Simulation summary

crystal & system & theory & remark & ¹⁷⁷Hf isotropic hyperfine parameter a_iso [MHz] & ¹⁷⁷Hf dipolar HFC A_dip (A∥ = A_iso + 2A_dip) [MHz] \\
\hline
baddeleyite-type HfO₂ & calcium atom occupying a hafnium lattice site paired with a nitrogen atom occupying an oxygen lattice site, charge -2, spin 1/2, on the O site with 4 Hf at a mean 2.20 Å, about C1 symmetry, nucleus: Hf with 6 O at 2.08 to 2.24 Å and 1 N at 2.19 Å, 2.19 Å from the atom with the most spin & DD-PBE0 on HSE06 geometries & the isotropic part lacks core polarization & -20.3 & -0.94 \\